When ordered CdSnAs1.5P0.5 in C2, monoclinic (at 300 K) is calculated with r2SCAN+rVV10, the κL,a is 8.7 W m-1 K-1, the lattice thermal conductivity along the b axis is 8.2 W m-1 K-1 and the κL,c is 7.9 W m-1 K-1.
We ran r2SCAN meta-GGA on Zn3WN4 in I-42m, tetragonal (at 600 K) and found that its κL,a is 18 W m-1 K-1, its lattice thermal conductivity along the b axis is 18 W m-1 K-1 and its κL,c is 19 W m-1 K-1.